β-Si3N4(0001) slab terminated by 6.0 NH2 and 6.0 NH per square nanometer of surface, C atom (in C5H4F3O2, which has no bond to the surface; bonded to O and 2 C; one of 2 alike) of reacted trifluoroacetylacetone (enol) (split into C5H4F3O2 (with no bond to the surface) and H (on N)), coverage 0.67 per nm² / PBEsol ΔSCF on r²SCAN+rVV10 geometries (remark: its lab check passed, but had no case like this; other products may be lower) / core-level C 1s binding energy (from the vacuum level of the adsorbate-free surface, calibrated to one measured line) 290.78 eV
4H-SiC slab with a bare (11-20) face, C atom (bonded to 3 H and O) of intact adsorbed MeOH, coverage 0.93 per nm² / PBEsol ΔSCF on r²SCAN+rVV10 geometries (remark: at best metastable, as a reacted form is lower; less sure, as electrons probably drifted into a level that the hole pulls down) / core-level C 1s binding energy (from the vacuum level of the adsorbate-free surface, calibrated to one measured line) 292.06 eV / core-level C 1s binding-energy shift (relative to the substrate's own line) 3.96 eV
hydroxylated (0001) surface of α-Al2O3 with a bridging OH density of 15.3 nm⁻², C atom (in C4H10AlO4; bonded to H, O and 2 C) of the adsorbed product of the step O-AlMe(OiPr)* + O3 → O-Al(OiPr)(OOOMe)* (earlier: AlMe2(OiPr) monomer binds at O-H and loses Me as CH4), coverage 0.73 per nm² / PBEsol ΔSCF on r²SCAN+rVV10 geometries (remark: its lab check passed, but had no case like this; the product may have lower forms) / core-level C 1s binding energy (from the vacuum level of the adsorbate-free surface, calibrated to one measured line) 290.23 eV
O-terminated TiN(111) (1 ML of O on the sites of the next N layer, with H on one third of the O atoms), C atom (in C2H6In; bonded to 3 H and In; one of 2 alike) of the adsorbed product of the step O-H* + InMe3 → O-InMe2* + CH4, coverage 1.08 per nm² / RPBE ΔSCF on r²SCAN+rVV10 geometries (remark: its lab check passed, but had no case like this; an idealized termination; the product may have lower forms; the hole is probably overscreened in this small cell) / core-level C 1s binding energy (from the Fermi level, calibrated to one measured line) 284.40 eV
Ru(0001) slab with an ordered (2×2) overlayer of O adatoms in threefold hcp positions (¼ monolayer), C atom (bonded to H and 2 C) of intact adsorbed 2,2,6,6-tetramethyl-3,5-heptanedione (enol), coverage 0.57 per nm² / r²SCAN ΔSCF on r²SCAN+rVV10 geometries (remark: its lab check passed, but had no case like this) / core-level C 1s binding energy (from the Fermi level, calibrated to one measured line) 284.17 eV
adsorbate-free Mo(110), C atom (bonded to 3 H, and to 3 Mo of the surface) of intact adsorbed CH3, coverage 0.89 per nm² / r²SCAN ΔSCF on r²SCAN+rVV10 geometries / core-level C 1s binding energy (from the Fermi level, calibrated to one measured line) 284.18 eV
clean silicon (111) surface with its 2×2 adatom–rest-atom reconstruction, C atom (bonded to 3 H and Si; C-Si 1.87 Å) of intact adsorbed SiMe3(NMe2), coverage 0.65 per nm² / HSE06 ΔSCF on r²SCAN+rVV10 geometries (remark: its lab check passed, but had no case like this; the real surface's full reconstruction is left out) / core-level C 1s binding energy (from the vacuum level of the adsorbate-free surface, calibrated to one measured line) 290.58 eV
hydroxylated α-cristobalite SiO2(101) (single silanols, 4.9 OH/nm²), C atom (in C12H21O5Ti; bonded to 3 H and C; C-C 1.51 Å; one of 4 alike) of the adsorbed product of the step O-Ti(C5Me5)(OMe)2* + O3 → O-Ti(OMe)2(C5Me5O3)* (earlier: Ti(C5Me5)(OMe)3 binds at O-H and loses OMe as MeOH), coverage 0.61 per nm² / PBEsol ΔSCF on r²SCAN+rVV10 geometries (remark: its lab check passed, but had no case like this; the product may have lower forms) / core-level C 1s binding energy (from the vacuum level of the adsorbate-free surface, calibrated to one measured line) 290.17 eV
bare monoclinic HfO2(001), C atom (bonded to 2 C and F) of intact adsorbed hexafluorobutadiene, coverage 0.95 per nm² / PBEsol ΔSCF on r²SCAN+rVV10 geometries (remark: its lab check passed, but had no case like this; the surface is metastable, as it has a lower form; at best metastable, as a reacted form is lower; a bond of the surface opens) / core-level C 1s binding energy (from the vacuum level of the adsorbate-free surface, calibrated to one measured line) 292.74 eV
bare Ge(100), with buckled dimers (p(2×2)), C atom (in C6H18HfN3; bonded to 3 H and N; C-N 1.45 Å; one of 2 alike) of the adsorbed product of the step Hf(NMe2)3* → Hf(NMe2)2* + NMe2* (earlier: Hf(NMe2)4 dissociates at its bond to NMe2), coverage 0.78 per nm² / r²SCAN ΔSCF on r²SCAN+rVV10 geometries (remark: its lab check passed, but had no case like this; the product may have lower forms) / core-level C 1s binding energy (from the vacuum level of the adsorbate-free surface, calibrated to one measured line) 290.50 eV
adsorbate-free Al(111), C atom (in C3H9Pt; bonded to 3 H and Pt; C-Pt 2.20 Å) of reacted Pt(MeCp)Me3 (split into C3H9Pt (on Al) and C6H7 (on Al)), coverage 0.91 per nm² / PBEsol ΔSCF on r²SCAN+rVV10 geometries (remark: its lab check passed, but had no case like this; other products may be lower) / core-level C 1s binding energy (from the Fermi level, calibrated to one measured line) 283.95 eV
bare monoclinic ZrO2(-111), C atom (in C12H29N3Ta; bonded to 2 H, N and C; one of 4 alike) of reacted Ta(NtBu)(NEt2)3 (split into C12H29N3Ta (on O and Zr) and C4H10N (on Zr)), coverage 0.56 per nm² / HSE06 ΔSCF on r²SCAN+rVV10 geometries (remark: its lab check passed, but had no case like this; other products may be lower) / core-level C 1s binding energy (from the vacuum level of the adsorbate-free surface, calibrated to one measured line) 291.23 eV
hydroxylated (0001) slab of wurtzite ZnO (bridging OH: 5.6 nm⁻²), C atom (in C2H6Al; bonded to 3 H and Al; C-Al 2.02 Å) of reacted AlMe3 (split into C2H6Al (on O) and CH3 (on Zn)), coverage 0.92 per nm² / PBEsol ΔSCF on r²SCAN+rVV10 geometries (remark: its lab check passed, but had no case like this; the slab has an unscreened polarization field; the slab's own field lowers the top's lines by roughly 0.2 eV against the substrate's; other products may be lower) / core-level C 1s binding energy (from the vacuum level of the adsorbate-free surface, calibrated to one measured line) 286.73 eV
amorphous Ta2O5 bearing 4.7 OH groups per square nanometer, C atom (in C4H10AlO; bonded to 3 H and Al) of the adsorbed product of the step O-H* + AlMe2(OiPr) → O-AlMe(OiPr)* + CH4, coverage 0.79 per nm² / r²SCAN ΔSCF on r²SCAN+rVV10 geometries (remark: its lab check passed, but had no case like this; one small patch, and a learned potential made the glass; the surface is metastable, as it has a lower form; the product may have lower forms) / core-level C 1s binding energy (from the vacuum level of the adsorbate-free surface, calibrated to one measured line) 287.93 eV
hydroxylated (111) surface of bixbyite-type Y2O3 with a bridging OH coverage of 3.1 nm⁻², C atom (in C5HF6O2; bonded to H and 2 C) of reacted hexafluoroacetylacetone (enol) (split into C5HF6O2 (on Y) and H (on O)), coverage 0.52 per nm² / r²SCAN ΔSCF on r²SCAN+rVV10 geometries (remark: its lab check passed, but had no case like this; other products may be lower; less sure, as electrons probably drifted into a level that the hole pulls down) / core-level C 1s binding energy (from the vacuum level of the adsorbate-free surface, calibrated to one measured line) 289.32 eV
bare diamond(100), with symmetric dimers (2×1), C atom (in C2H5S; bonded to 3 H and C) of reacted EtSH (split into C2H5S (on C) and H (on C)), coverage 0.99 per nm² / r²SCAN ΔSCF on r²SCAN+rVV10 geometries (remark: its lab check passed, but had no case like this; other products may be lower) / core-level C 1s binding energy (from the vacuum level of the adsorbate-free surface, calibrated to one measured line) 290.34 eV / core-level C 1s binding-energy shift (relative to the substrate's own line) -0.61 eV / initial-state part of the C 1s shift (relative to the substrate's own line) -1.94 eV / final-state (screening) part of the C 1s shift (relative to the substrate's own line) 1.33 eV
adsorbate-free W(110), C atom (bonded to H, 2 C and Ru; C-C 1.44 to 1.51 Å, C-Ru 2.15 Å; one of 2 alike) of intact adsorbed (benzene)(1,3-cyclohexadiene)ruthenium, coverage 0.88 per nm² / PBEsol ΔSCF on r²SCAN+rVV10 geometries (remark: its lab check passed, but had no case like this; partly dissociated, with a bond stretched by over 18%) / core-level C 1s binding energy (from the Fermi level, calibrated to one measured line) 284.00 eV
bare AlN(10-10), C atom (bonded to 2 F, and to N and Al of the surface) of intact adsorbed CF2, coverage 1.08 per nm² / r²SCAN ΔSCF on r²SCAN+rVV10 geometries (remark: its lab check passed, but had no case like this; at best metastable, as a reacted form is lower) / core-level C 1s binding energy (from the vacuum level of the adsorbate-free surface, calibrated to one measured line) 293.15 eV
amorphous Al2O3 between TaN(001) electrodes with 4.8 more O per nm², added C atom (bonded to 1 Ta at 1.82 Å and 2 Al at 1.94 to 2.10 Å; 2.1 Å into the amorphous Al2O3 from the electrode's outer plane) at C on O's site (2.1 Å into the amorphous Al2O3 from the electrode's outer plane) in a stack / PBEsol ΔSCF on r²SCAN geometries (remark: atoms' shifts narrowly missed their lab check; one small model of the interface; the stack has a lower, rebuilt form; the oxide's binding energies are probably too high) / core-level C 1s binding energy (from the Fermi level, calibrated to one measured line) 281.22 eV
bare zinc-blende ZnS(110), C atom (bonded to 3 H and C; one of 2 alike) of intact adsorbed acetylacetone (enol), coverage 0.82 per nm² / HSE06 ΔSCF on r²SCAN+rVV10 geometries (remark: its lab check passed, but had no case like this) / core-level C 1s binding energy (from the vacuum level of the adsorbate-free surface, calibrated to one measured line) 291.22 eV
adsorbate-free Co(0001), C atom (bonded to H, 2 C and Co; one of 2 alike) of intact adsorbed CoCp2, coverage 1.19 per nm² / RPBE ΔSCF on r²SCAN+rVV10 geometries (remark: its lab check passed, but had no case like this; partly dissociated, with a bond stretched by over 18%; at best metastable, as a reacted form is lower) / core-level C 1s binding energy (from the Fermi level, calibrated to one measured line) 284.05 eV
hydroxylated (0001) surface of hexagonal La2O3 with 10.0 OH groups per nm², C atom (in C9H24N3Zr; bonded to 3 H and C; one of 3 alike) of the adsorbed product of the step O-H* + Zr(NEtMe)4 → O-Zr(NEtMe)3* + HNEtMe, coverage 0.83 per nm² / PBEsol ΔSCF on r²SCAN+rVV10 geometries (remark: its lab check passed, but had no case like this; one of several forms of this termination; the surface is metastable, as it has a lower form; the product may have lower forms; a little less sure, as it converged slowly) / core-level C 1s binding energy (from the vacuum level of the adsorbate-free surface, calibrated to one measured line) 288.80 eV
Si0.5Ge0.5(100) with Si–OH and Ge–H on every dimer, alternating sides along the dimer row, C atom (in C5H13AlO; bonded to 3 H and C; one of 2 alike) of reacted AlMe2(OiPr) (turned into C5H14AlO2 (with OH from the slab, on Si)), coverage 0.82 per nm² / PBEsol ΔSCF on r²SCAN+rVV10 geometries (remark: its lab check passed, but had no case like this; one random arrangement of the alloy; other products may be lower) / core-level C 1s binding energy (from the vacuum level of the adsorbate-free surface, calibrated to one measured line) 288.89 eV
TaN(100) (cubic, clean, distorted), C atom (bonded to N and 5 Ta of the surface) of reacted CF (split into C (on N and Ta) and F (on Ta)), coverage 0.65 per nm² / RPBE ΔSCF on r²SCAN+rVV10 geometries (remark: its lab check passed, but had no case like this; the thin slab distorts; the surface is metastable, as it has a lower form; the slab is probably too thin, so it may be 0.4 eV off; other products may be lower) / core-level C 1s binding energy (from the Fermi level, calibrated to one measured line) 284.21 eV
Ir(111), with a quarter layer of O in fcc hollows (2×2), C atom (bonded to 3 H and C; C-C 1.52 Å; one of 2 alike) of intact adsorbed tBuNH2, coverage 0.98 per nm² / r²SCAN ΔSCF on r²SCAN+rVV10 geometries (remark: its lab check passed, but had no case like this) / core-level C 1s binding energy (from the Fermi level, calibrated to one measured line) 284.28 eV
clean GaAs(110), C atom (bonded to 3 H and C; one of 2 alike) of intact adsorbed AlMe2(OiPr), coverage 0.74 per nm² / HSE06 ΔSCF on r²SCAN+rVV10 geometries (remark: its lab check passed, but had no case like this) / core-level C 1s binding energy (from the vacuum level of the adsorbate-free surface, calibrated to one measured line) 289.58 eV
hydroxylated anatase TiO2(001), with 4.7 terminal OH per nm², C atom (bonded to 2 N, and to Ti of the surface) of intact adsorbed 1,3-dimethylimidazol-2-ylidene, coverage 0.78 per nm² / HSE06 ΔSCF on r²SCAN+rVV10 geometries (remark: the real surface's full reconstruction is left out; at best metastable, as a reacted form is lower) / core-level C 1s binding energy (from the vacuum level of the adsorbate-free surface, calibrated to one measured line) 291.27 eV
adsorbate-free Cu(111), C atom (bonded to 3 H and C; C-C 1.51 Å; one of 6 alike) of intact adsorbed Ti(OiPr)4, coverage 0.67 per nm² / PBEsol ΔSCF on r²SCAN+rVV10 geometries (remark: its lab check passed, but had no case like this; the hole is probably overscreened in this small cell) / core-level C 1s binding energy (from the Fermi level, calibrated to one measured line) 285.16 eV
clean InP(110), C atom (in C6H18N3Sn; bonded to 3 H and N; C-N 1.45 Å; one of 4 alike) of reacted Sn(NMe2)4 (split into C6H18N3Sn (on In) and C2H6N (on P)), coverage 0.68 per nm² / PBEsol ΔSCF on r²SCAN+rVV10 geometries (remark: its lab check passed, but had no case like this; other products may be lower) / core-level C 1s binding energy (from the vacuum level of the adsorbate-free surface, calibrated to one measured line) 290.27 eV
bare (001) surface of C54-TiSi2, C atom (bonded to O and Mo, and to 2 Si and Ti of the surface; one of 2 alike) of intact adsorbed Mo(CO)6, coverage 0.64 per nm² / PBEsol ΔSCF on r²SCAN+rVV10 geometries (remark: its lab check passed, but had no case like this; the thin slab distorts; the surface is metastable, as it has a lower form; at best metastable, as a reacted form is lower) / core-level C 1s binding energy (from the Fermi level, calibrated to one measured line) 284.45 eV
clean NiSi(010) surface (indexed in Pnma with b as the shortest axis), C atom (in C2H6Pt; bonded to 3 H and Pt, and to Ni of the surface) of reacted Pt(MeCp)Me3 (split into C2H6Pt (on Ni and Si), C6H7 (on Ni and Si) and CH3 (on Si)), coverage 0.89 per nm² / RPBE ΔSCF on r²SCAN+rVV10 geometries (remark: its lab check passed, but had no case like this; the thin slab distorts; the surface is metastable, as it has a lower form; other products may be lower) / core-level C 1s binding energy (from the Fermi level, calibrated to one measured line) 283.46 eV
bare Ni(111), C atom (in C2H5Zn; bonded to 3 H and C) of the adsorbed product of the step ZnEt2 → ZnEt* + Et*, coverage 1.20 per nm² / PBEsol ΔSCF on r²SCAN+rVV10 geometries (remark: its lab check passed, but had no case like this; the product may have lower forms; the hole is probably overscreened in this small cell; a charge-transfer final state, so the main line may lie higher) / core-level C 1s binding energy (from the Fermi level, calibrated to one measured line) 284.18 eV